amorphous SiO2 with 4.1 OH/nm², reaction O-H* + Mo(cht)(CO)3 → O-Mo(CO)3(cht·H)* (Mo(cht)(CO)3 = tricarbonyl(cycloheptatriene)molybdenum) at a full inhibitor layer of trimethoxy(propyl)silane (bound by Si(nPr)(OMe)3 + H* → SiC5H13O2* + CH4O; 2.8 per nm²), 1.45 nm² supercell by r²SCAN+rVV10 (remark: not checked against measurements; from a constrained structure, not a true saddle; one patch of a glass that a learned potential made; the slab has a lower form) => transition-state level, with the zero of energy at the separated reactants 2.29 eV, ΔE‡ (from the adsorbed state) 2.89 eV, ΔE_TS, inhibited minus uninhibited surface, each at its best site 2.24 eV
bare Ru(0001), reaction [C4H10O3P]H* + HfCl4 → [C4H10O3P]HfCl3* + HCl at a full inhibitor layer of butylphosphonic acid (bound by BuPO3H2 → PC4H10O3* + ½ H2; 5.7 per nm²), less one molecule per cell,, 1.57 nm² cell by r²SCAN+rVV10 (remark: not checked against measurements; the reference layer relaxed to a lower form; the top may be a constrained point on the way into the layer) => transition-state level, with the zero of energy at the separated reactants 1.01 eV
a-Si3N4 with 4.3 NH2/nm² and 4.3 NH/nm², reaction N-H* + Ru(EtCp)(NC4H4) → N-Ru(EtCp)* + pyrrole (Ru(EtCp)(NC4H4) = (ethylcyclopentadienyl)(pyrrolyl)ruthenium) at a full inhibitor layer of acetic acid (bound by AcOH + NH2* → C2H3O2* + NH3; 4.3 per nm²), less one molecule per cell,, 1.16 nm² supercell by ωB97M-V//r²SCAN+rVV10 (remark: not checked against measurements; its edge-sharing tetrahedra may be unusually reactive; one patch of a glass that a learned potential made; the slab has a lower form) => transition-state level, with the zero of energy at the separated reactants 1.10 eV, ΔE‡ (from the adsorbed state) 2.30 eV, ΔE_TS, inhibited minus uninhibited surface, each at its best site 0.62 eV, ΔE_rxn (separated reactants → adsorbed products) 0.88 eV, net reaction energy with reactants and products at infinite separation 2.06 eV
bare W(110), reaction MoO2(acac)2 → MoO2(acac)* + acac* (MoO2(acac)2 = bis(acetylacetonato)dioxomolybdenum), 1.48 nm² cell by optB88-vdW//r²SCAN+rVV10 (remark: r2SCAN+rVV10 missed its lab check on barriers; a higher saddle may lie on the way; other bonds change too) => transition-state level, with the zero of energy at the separated reactants -4.80 eV